Simulation summary

With r²SCAN+rVV10, we obtain for a top Sr atom (originally bonded to 7 F) carrying 1 CH3 (the surface has 1 F fewer) on SrF2(111) (1.29 nm² cell) a Bader charge of the Sr atom of 1.70 e, a total Bader charge of the ligands of -0.80 e, an outward displacement of the Sr atom of 0.00 Å, a length of the Sr atom's shortest bond to the surface of 2.48 Å and a number of the Sr atom's remaining bonds to the surface of 6. With B2GP-PLYP-D3(BJ)//ωB97X-D3(BJ), we obtain for the ionizing electron–SnF4(C2H4) collision in the gas phase that yields the SnF4 cation, a neutral C2H4 fragment and 2 free electrons (remark: not checked against measurements) a thermochemical threshold energy at 0 K of 14.59 eV. With optB88-vdW//rev-vdW-DF2, we obtain for an adlayer of TiCp on Si-terminated C49-TiSi2(021) (axes a < c < b) (in-plane cell area 1.36 nm²) (remark: not checked against measurements; at best metastable in rev-vdW-DF2; a forced packing, past saturation) a mean formation energy per adsorbate (5.2 per nm², against Ti(s), CH4(g) and H2(g)) of 4.45 eV. With transition-state theory on PBEsol with r²SCAN+rVV10's prefactor, we obtain for an adsorbed Ir monomer on Mo(110) stretched biaxially by 1.5% (remark: not checked against measurements) a rate per path of hopping in the easiest direction (25 °C) of 0.042 s⁻¹, a rate per path of hopping in the easiest direction (100 °C) of 21 s⁻¹, a rate per path of hopping in the easiest direction (250 °C) of 25000 s⁻¹ and a rate per path of hopping in the easiest direction (400 °C) of 1.3e+06 s⁻¹. Calculations on [Au(H2O)4]³⁺ + CH2N5⁻ ⇌ [Au(CH3N5)(OH)(H2O)2]²⁺ + H2O in water (ligand, in any protonation state: 5-aminotetrazolate) with ωB97M-V/SMD//B3LYP-D4 with 12 explicit outer waters (remark: this method missed its lab check; the method's mean absolute error on like measurements is 1.8 log units) yield a log10 of the binding constant at 25 °C of 17.8 and a standard Gibbs energy of reaction at 25 °C of -101.6 kJ/mol. With DLPNO-CCSD(T)/CBS//B3LYP-D4 plus ωB97M-V/SMD solvation, we obtain for the aqueous reaction of HF with BF2-OSi(OH)3 (a model cluster for borosilicate glass) that breaks the B–O bond (3 additional explicit water molecules, 1 M etchant, associative mechanism) (remark: this method missed its lab check; in ωB97M-V/SMD it lies below a neighboring minimum, so is no barrier from that side) a Gibbs energy of the first transition state relative to the separated reactants (B-F forms and H transfer, 25 °C) of 17.3 kJ/mol. With PBEsol + Boltzmann transport with a constant relaxation time, we obtain for Ni4P2Y (P42/mnm) (crystal structure from r2SCAN) (remark: the same calculation in r2SCAN missed its lab check on Hall coefficients for a constant mean free path) an ordinary weak-field Hall coefficient at 295 K (negative if electron-like) (field along a) of 3.60 ×10⁻¹⁰ m³/C, an ordinary weak-field Hall coefficient at 295 K (negative if electron-like) (field along c) of 8.57 ×10⁻¹⁰ m³/C and an ordinary weak-field Hall coefficient at 295 K (negative if electron-like) (averaged over directions) of 5.26 ×10⁻¹⁰ m³/C. Calculations on GaN (wurtzite), In content 33.3% of cation sites ((0001) growth plane, -3% biaxial strain, disorder represented by a single quasi-random Ga32In16N48 supercell) with r²SCAN+rVV10 yield a volume per cation site of 24.10 Å³, a c/a ratio of 1.704, a mean internal parameter u of 0.3682 and a mean in-plane stress (positive if tensile) of -12.2 GPa. With LAK on r²SCAN geometries, we obtain for an O atom (bonded to 4 In; 2.85 Å from the defect) at an O vacancy (charge 0; the missing O was bonded to 2 In and 1 Ga; nearest metals Ga at 1.8 Å, In at 2.1 Å, In at 2.6 Å, In at 3.1 Å and In at 3.2 Å) in amorphous InGaZnO_x (In/Ga/Zn molar ratio 10/1/1) (remark: such values missed their lab check; a learned potential made the glass; it may ionize in a larger cell) a quadrupole coupling C_Q of ¹⁷O of 2.22 MHz. With r²SCAN+rVV10//rev-vdW-DF2, we obtain for Ta(NH)F3 adsorbed on N-terminated ε-TaN(10-11) (remark: the same calculation in rev-vdW-DF2 missed its lab check) a formation energy (against Ta(s), HF(g), NH3(g) and H2(g)) of -7.92 eV. Calculations on gaseous Ta(C2H5)I4 with ωB97X-D3(BJ) yield a dipole moment of 1.39 D. Calculations on Y on Zr's site next to interstitial H in HfZrO4 (Pc) (polar orthorhombic phase, Hf and Zr in alternate (001) planes, charge 0, C1 symmetry, local vibrational mode: the 2nd highest of 3, a bend or wag of H across its bond to O) with r2SCAN meta-GGA yield a harmonic wavenumber of 958 cm-1 and a harmonic wavenumber (¹⁸O in place of ¹⁶O at an O 0.97 Å from the defect's H) of 955 cm-1. Calculations on [Bi(C2H3N3)(H2O)7]3+ in water (square antiprismatic, singlet, ligand bound by 1 ring N, protonated at ring N; ligand, in any protonation state: 1,2,4-triazole) with ωB97M-V/SMD//B3LYP-D4 with no outer waters yield an intrinsic atomic orbital charge on Bi of 1.81 e, an intrinsic atomic orbital charge on the 1,2,4-triazole ligand of 0.30 e, a mean intrinsic atomic orbital charge per water ligand of 0.13 e and an intrinsic atomic orbital charge on the most positive H of 0.434 e. Calculations on Mo on Ga's site in wurtzite GaN (P63mc) (charge +1, 2 unpaired electrons) with PBEsol (partly with r²SCAN force constants) + T-matrix (remark: not checked against measurements; the defect's scattering is probably a little low; a weak resonance can come from the cell's size; leaves out scattering by the defect's spin or reorientation; from a small supercell, whose images affect the defect strongly) yield a resonant phonon-scattering frequency of 3.0 THz. With r²SCAN+rVV10, we obtain for a regular Ga-O bond near the interface of amorphous Al2O3 on amorphous InGaZnO4 (2.3 Å into the amorphous InGaZnO4 from interface 1, total charge 0, reaction: among the atoms of Ga-O + H2, a step that breaks Ga-O, In-O, In-O, In-O, Zn-O, Zn-O, Zn-O, O-Al and H-H and forms In-O, In-O, Zn-O, Zn-H, Zn-O, O-H and O-Al) (remark: one path at one site in one model; a more direct path may be much lower; may include a change elsewhere in the stack; not checked against measurements) a forward barrier of 1.01 eV and a reverse barrier of 0.31 eV. With r²SCAN+rVV10, we obtain for C_O point defect in suspended monolayer SnO (remark: a lower bound, as the guest's own compounds aren't counted; not checked against measurements) a formation energy when neutral (Sn-rich, with C from graphite) of 4.38 eV and a formation energy when neutral (O-rich, with C from graphite) of 7.01 eV. With r²SCAN-D4//ωB97X-D3(BJ), we obtain for gaseous WCl5(NCMe)⁻ (triplet, anion of: (acetonitrile)pentachlorotungsten) (remark: the singlet is spin-contaminated, so the true gap is probably about twice this) an electronic energy of the singlet relative to the triplet of 0.27 eV. With PBE0-D3(BJ)//ωB97X-D3(BJ), we obtain for the dissociation of AlH2(CF3) into AlH(CF3) and H in the gas phase (remark: not checked against measurements) a bond dissociation energy at 0 K of 3.37 eV. Calculations on the etch step (*N)2(*NH)SiCl + H2O(g) → (*N)2SiCl(OH)···*NH2 (H2O adding across the Si-N back bond (to *NH)) on β-Si3N4(0001) with 6.0 × 10¹⁴ NH2/cm² and 6.0 × 10¹⁴ NH/cm² (simulation cell of 1.50 nm²) with r²SCAN+rVV10 (remark: this method missed its lab check on barriers; other bonds change too; the product isn't quite the equation's) yield a reverse barrier of 2.46 eV. Calculations on the aqueous conversion of [Fe(C2H7O7P2)(OH)(H2O)4]⁺ (octahedral, sextet, ligand bound by 1 phosphoryl O, protonated at alcohol O and phosphoryl O ×3) to [Fe(C2H6O7P2)(H2O)4]⁺ (octahedral, sextet, ligand bound by 2 phosphoryl O, protonated at alcohol O and phosphoryl O ×2) (balanced by liquid water; ligand, in any protonation state: 1-hydroxyethane-1,1-diphosphonate) with LC-ωPBE-D3(BJ)/SMD//B3LYP-D4 with no outer waters (remark: not checked against measurements) yield a standard Gibbs energy change at 25 °C of -18.3 kJ/mol. Calculations on an O atom (bonded to 2 In and 1 Ga; 3.27 Å from the defect) at an O vacancy holding one H (charge +1; as H on metal; the missing O was bonded to 3 In and 1 Ga; nearest metals In at 2.2 Å, In at 2.3 Å, Zn at 2.8 Å, In at 2.8 Å and Ga at 3.3 Å) in amorphous InGaZnO_x (In/Ga/Zn molar ratio 4/1/1) with r2SCAN meta-GGA (remark: not checked against measurements; a learned potential made the glass; without the cell's charged background, about 0.2 eV higher per unit of positive charge; with the core hole its sign may differ) yield an initial-state O 1s binding-energy shift (relative to its element's mean in the defect-free film) of -0.02 eV and an initial-state O 1s binding-energy shift (relative to the same atom without the defect) of -0.25 eV. With PBE0-D3(BJ)//ωB97X-D3(BJ), we obtain for gaseous Co(NHSi(NH2)3)Cp (remark: a ground state's spin is unsure) an energy of the doublet relative to the quartet of 9.7 kJ/mol. With r²SCAN+rVV10, we obtain for the etch step (*O)3Si(CH3) + HF(g) → (*O)3SiF + CH4(g) (HF replacing CH3) on α-cristobalite SiO2 cut along the (101) plane and hydroxylated to 4.9 Q³ Si–OH groups per nm² (simulation cell of 1.63 nm²) a Si-F distance at the transition state (a bond that the reaction forms) of 1.93 Å, a C-H distance at the transition state (a bond that the reaction forms) of 1.27 Å, a F-H distance at the transition state (a bond that the reaction breaks) of 1.26 Å, a Si-C distance at the transition state (a bond that the reaction breaks) of 2.07 Å and a lower bound on the transition state's imaginary frequency of 696 cm-1. With scalar-relativistic LDA, we obtain for an isolated system of one neutral zirconium atom and one neutral cadmium atom (lowest potential curve found, separated-atom asymptote set to zero) (remark: not checked against measurements) an interaction energy (0.3 Å apart) of 11245.9 eV, an interaction energy (0.35 Å apart) of 7719.6 eV, an interaction energy (0.4 Å apart) of 5354.1 eV, an interaction energy (0.45 Å apart) of 3786.4 eV, an interaction energy (0.5 Å apart) of 2770.5 eV and an interaction energy (0.6 Å apart) of 1590.3 eV. With r²SCAN on r²SCAN+rVV10 geometries, we obtain for a C atom (in C5H5Ru; bonded to H, 2 C and Ru; one of 5 alike) of the adsorbed product of the step RuCp2 → Ru(C5H5)* + C5H5* on bare W(110) surface (0.88 nm⁻² coverage) (remark: the product may have lower forms) a Bader charge of C (ground state) of -0.15 e, a Bader charge of C (with the core hole, counting its charge) of -1.25 e, an adsorbate's gain of Bader electrons with the core hole (which overstates the charge transfer) of 0.82 and a range of the initial-state C 1s shifts over the like atoms (highest less lowest) of 0.10 eV. With DFT-LDA, we obtain for AlN (wurtzite), Y content 8.33% of cation sites ((0001) growth plane, +3% biaxial strain, disorder represented by a single quasi-random Al44Y4N48 supercell) (remark: not checked against measurements) a static permittivity perpendicular to c (at fixed strain) of 9.34 and a static permittivity along c (at fixed strain) of 11.69. With ωB97M-V//ωB97X-D3(BJ), we obtain for the gas-phase dissociation SnMe(vinyl)⁺ → SnMe⁺ + C2H3 (remark: not checked against measurements) a dissociation energy at 0 K of 1.81 eV. With harmonic transition-state theory on RPBE//rev-vdW-DF2, we obtain for the surface reaction HCN(a) → CH(a) + N(a) on Ru(0001) at a pre-existing CH coverage of 9.8 nm⁻² (in-plane cell area 1.02 nm²) (remark: any barrier to entering the layer is left out) a log10 of the reaction probability per collision from the gas (300 °C, if the layer doesn't block it) of -7.1. With harmonic transition-state theory on rev-vdW-DF2, we obtain for SiH2I2_ads → SiH2I_ads + I_ads on silicon-terminated NbSi2(10-12) (remark: this method missed its lab check on barriers; an adsorbate has partly split; it probably has a faster way to split) a log10 of the forward rate constant in s⁻¹ (200 °C) of 12.3, a log10 of the forward rate constant in s⁻¹ (300 °C) of 12.3 and a log10 of the forward rate constant in s⁻¹ (400 °C) of 12.3. Calculations on an isolated system of one neutral indium atom and one neutral thallium atom (lowest-energy electronic solution found) with scalar-relativistic r²SCAN yield a highest occupied orbital energy (0.9 Å apart) of -7.42 eV, a highest occupied orbital energy (1 Å apart) of -7.29 eV, a highest occupied orbital energy (1.1 Å apart) of -6.20 eV, a highest occupied orbital energy (1.2 Å apart) of -5.32 eV, a highest occupied orbital energy (1.3 Å apart) of -5.24 eV and a highest occupied orbital energy (1.4 Å apart) of -5.60 eV. With r2SCAN meta-GGA, we obtain for the H_i–F_O pair in monoclinic O2Zr (charge 0, at a 3-fold site of O, C1 symmetry, atom: the defect's F, with 1 H, 3 Zr and 5 O as neighbours) an on-site force constant (stiffest axis, with all other atoms held) of 13.4 eV/Å², an on-site force constant (middle axis, with all other atoms held) of 7.76 eV/Å² and an on-site force constant (softest axis, with all other atoms held) of 5.13 eV/Å². With rev-vdW-DF2, we obtain for the bond scission of adsorbed CHCHCHCCH that gives CHCHCH* and CHC* on the Si-terminated (111) surface of NiSi2 a C-C distance in the transition state (breaking bond) of 2.31 Å, a magnitude of the transition state's imaginary frequency (rigid slab) of 310 cm-1, a net Bader charge on the adsorbate in the transition state of -2.87 e and a zero-point correction to the forward barrier of -0.11 eV.